DFT results

## substrate-free ZrO2 film with a thickness of 6 cation layers, cut parallel to the (101) plane of the polar Pca21 crystal, c as the polar axis, uptake of 3 H2O per surface plus transfer of 1 H⁺ from the positive to the negative surface, cell area 37 Å²
r²SCAN+rVV10 results
remark: not checked against measurements
σ_surf along the 5.06 Å cell vector (tension-positive convention): -0.26 N/m
surface stress ⊥ 5.06 Å cell edge (+ tensile, − compressive): -0.33 N/m
magnitude of the surface shear stress along the 5.06 Å cell edge: 0.72 N/m

## t-Hf0.5Zr0.5O2 (112) slab in vacuum (P42/nmc, 8 cation layers), indexed with a = 3.6 Å, b = 3.6 Å, c = 5.2 Å, Hf and Zr on alternating planes, each surface with 3 NH in place of O per 37 Å²
r²SCAN+rVV10 results
remark: not checked against measurements
σ_surf along the 5.06 Å cell vector (tension-positive convention): -3.39 N/m
surface stress ⊥ 5.06 Å cell edge (+ tensile, − compressive): 7.65 N/m
magnitude of the surface shear stress along the 5.06 Å cell edge: 0.03 N/m